PET-OMat-S (machine-learned potential) predicts that In<sub>2</sub>PAs (11-20) in R-3m, no. 166 (9.8 Å slab) has a surface energy γ of 0.48 J m⁻². r2SCAN gives MnP-type platinum silicide (010) (9.0 Å slab) (remark: doubtful: it includes the strain energy of another functional's geometry) a surface energy γ of 1.58 J m⁻². PBE gives the (100) surface of monoclinic InGaO3 in C2/m (6.4 Å film) (remark: doubtful: it includes the strain energy of another functional's geometry) a surface energy γ of 0.33 J m⁻². PBEsol gives titanium nitride (001) (18.9 Å slab) a surface energy γ of 1.48 J m⁻².